First-principles data

According to r2SCAN, from the optical spectrum, Sc12MgNi6 [Im-3] has an intraband plasma frequency of 1.55 eV.
According to r2SCAN+rVV10, Sb₄Te₃Se₃ [Cm] has a magnetic moment of 0.00 μB per atom.
At the Meep, on r2SCAN with the gap of HSE06 level, trirutile-type NiSb₂O₆ shows a wire-grid ER (248 nm) of 7.7 dB and a transmittance of the wire-grid polarizer at 248 nm of 75 %.
According to r2SCAN, Cs₈NaAu₆ [R-3] has a modulus of rigidity (G) of 5 GPa and an elastic modulus of 12 GPa.
According to r2SCAN, MgAlON [Pca21] has a r2SCAN electronic dielectric constant of 3.49.
At the r2SCAN level, RbLa₃Se₄ [P6₃/mmc] shows a Drude plasma frequency calculated with r2SCAN of 2.61 eV, a r2SCAN resistivity of a square wire of width 8 nm at room temperature of 72.2 μΩ-cm, a Ziman resistivity ρe-ph at T = 77 K of 15.72 μΩ-cm, a Drude momentum relaxation time at room temperature calculated with r²SCAN of 9.2 fs, a temperature coefficient of the phonon-limited resistivity at room temperature in r2SCAN of 0.345 % per K and a ratio of the largest to the smallest principal resistivity calculated with r2SCAN of 19.01.
According to r2SCAN, Cu₂FeGeS₄ [Pmn2₁] has a TDDFT absorption depth at 30.4 nm of 54.9 nm, a TDDFT absorption depth at 58.4 nm of 15.6 nm, a TDDFT reflectance at 30.4 nm of 0.25 % and a TDDFT reflectance at 58.4 nm of 10.1 %.
At the r2SCAN+U level, Fe3O4 [Cmcm] shows a maximum local magnetic moment of 3.89 μ_B, a magnetisation μ0M of 0.00 T and a ferromagnetic stabilization energy relative to the lowest competing magnetic order of -106 meV per magnetic atom. Experimentally, Fe3O4 (Fd-3m) has an ordered moment of 3.7 μB (powder, for Fe, 298 K, B (octahedral) site, room temperature uncertain). Experimentally, Fe3O4 (inverse spinel, Fd-3m) has a saturation magnetisation of 0.603 T (saturation).
At the r2SCAN+rVV10 level, Ni₂Te [P4/nmm] (spin polarisation off) shows a volumetric mass density of 9.32 g/cm3, a cohesive energy (E_coh) of 4.12 eV atom⁻¹ and a DOS(EF) of 0.756 per eV per atom.
At the fully quasi-harmonic phonons in HSE06 (with r2SCAN's k-mesh correction) level, AgAlTe2 [I-42d] shows an αV/3 (300 K, full QHA, HSE06) of 9.1 ×10⁻⁶ K⁻¹.
According to r2SCANh, Mg₃MoO₆ [R3] has a total (electronic + ionic) dielectric constant of 16.9.
At the HSE06 level, cryolite-type Na₃CrF₆ shows a theoretical minimum vertical gap between the valence and conduction bands of 6.01 eV.